trigonal tin monophosphide (11-20) (space group #164), 4.2 Å slab by DFT (LDA) (remark: doubtful: it includes the strain energy of another functional's geometry) -> E_surf 0.6 J/m²
tetragonal perovskite strontium hafnate (100), 11.6 Å slab by DFT-PBEsol (remark: doubtful: it includes the strain energy of another functional's geometry) -> E_surf 1.4 J/m²